At the HSE06+D3 level, a sheet of ScOCl [Pmmn] (2 layers) (remark: doubtful) shows a hole eff. mass (directional harmonic avg.) of 0.748 m₀.
According to HSEsol, tetragonal Al2CuAgTe4 [I-42m] has a hole eff. mass (directional harmonic avg.) of 0.281 m₀.
According to DFT (r2SCAN), Ca2Li8As3P [Pm] has a hole eff. mass (directional harmonic avg.) of 0.383 m₀ and an enthalpy of mixing ΔH_mix from the R-3m end members CaLi4P2 and CaLi4As2 of 1.734 meV per atom.
At the r2SCAN+rVV10 level, orthorhombic BiBa2KO5 [Immm] (remark: doubtful) shows a hole eff. mass (directional harmonic avg.) of 3.392 m₀.
At the TASK level, a freestanding sheet of tetragonal PH4Br [P4/nmm] (1 layer thick) shows a hole eff. mass (directional harmonic avg.) of 1.708 m₀.
At the DFT-PBEsol level, monoclinic Rb3CsTeSSe4 [Cm] shows a hole eff. mass (directional harmonic avg.) of 1.646 m₀ and an enthalpy of mixing ΔH_mix from the Cm end members Rb4TeSSe4 and Cs4TeSSe4 of -0.280 meV per atom.
According to r2SCAN-L, tetragonal AlCd2AgS4 [I-42m] has a hole eff. mass (directional harmonic avg.) of 1.368 m₀.
At the DFT (r2SCAN) level, tetragonal VLa2AsO8 [I-4m2] (remark: doubtful) shows a hole eff. mass (directional harmonic avg.) of 1.707 m₀.